DFT results

PBEsol run on Mg₂SnSiN₄ (Pc) finished: formation energy per atom = -0.81 eV per atom
PET-OMat-S (machine-learned potential) run on HfTiSe₂Te₂ (Pm), two-dimensional crystal, 1-layer slab (remark: doubtful: it includes the strain energy of another functional's geometry) finished: formation energy per atom = -0.99 eV per atom
PET-OMat-S (machine-learned potential) run on TaW₂Si₆ (Fmmm) finished: formation energy per atom = -0.35 eV per atom
MS2 run on SnGeO₄ (P-42₁m) (remark: doubtful: it includes the strain energy of another functional's geometry) finished: formation energy per atom = -1.83 eV per atom
PET-OMat-S (machine-learned potential) run on rock-salt magnesium sulfide finished: formation energy per atom = -1.43 eV per atom [experiment: formation enthalpy -346 kJ/mol (298.15 K)]
revPBE run on Na₄MnNiCl₈ (P2/m) (remark: doubtful: it includes the strain energy of another functional's geometry) finished: formation energy per atom = -1.35 eV per atom
LDA run on SrBiO₂Cl (Cmcm) finished: formation energy per atom = -2.33 eV per atom
PBE run on HfSnSi₂O₈ (P1) finished: formation energy per atom = -2.52 eV per atom